Simulation summary

Crystal  Space group  Functional  Distance to the next valence band [eV]
C$_{10}$H$_{12}$N$_2$O$_6$SZn  C2/c  r2SCAN+rVV10  0.03
RbLiV2O6  C2/c  r2SCAN  0.00
ZnGa$_2$S$_4$  I$\bar{4}$2m  r2SCAN  0.00
Zn$_4$Si$_2$O$_7$(OH)$_2$  Cm  r2SCAN  0.00
AcCuTh$_2$N$_4$  Cmcm  r2SCAN  0.03
Ba2ZnHfSe5  Cmc21  r2SCAN+rVV10  0.01
KAs$_2$  C2/m  r2SCAN+rVV10  1.37
Cd$_2$InPaO$_6$  R3  r2SCAN  0.27
SrSn$_3$Te$_4$  Cmmm  r2SCAN+rVV10  1.44
C$_{14}$H$_{12}$N$_2$O  P$\bar{1}$  r2SCAN+rVV10  0.27
Cs$_3$Sr$_2$PaS$_6$  C2/m  r2SCAN+rVV10  0.03
wurtz-kesterite Ag$_2$CdSnS$_4$  -  r2SCAN+rVV10  0.01